{"formula": "methylated amorphous SiO2 (a model of SiOCH), with 2.8 Si-CH3 and 1.4 OH per nm²", "case": "reaction O-H* + MoOCl4 → O-MoCl4(OH)*, 1.45 nm² cell, gas at 10 Pa", "xc": "transition-state theory on r²SCAN+rVV10", "remark": "this method missed its lab check on sticking probabilities; one patch of a glass that a learned potential made; the slab may have a lower form; with estimated vibrations", "log10(A / s⁻¹) for the reaction from the adsorbed state at 250 °C": 12.6, "log10(k/s⁻¹) from the adsorbed state at 250 °C": 0.3}
{"formula": "cubic HfN", "sg": "Fm-3m, no. 225", "case": "lithium replacing hafnium, chemical potentials bounded by the elemental phases or spontaneous vacancy formation, competing compounds not considered", "xc": "PBEsol on r²SCAN geometries", "remark": "not checked against measurements", "dissolution energy of Li from bulk Li (Hf-rich) [eV]": 0.36, "dissolution energy of Li from bulk Li (N-rich) [eV]": -1.54}